compound  symmetry  theory  bulk elastic modulus [GPa]
Cr3Sr2As2O2  #139  r²SCAN+rVV10  80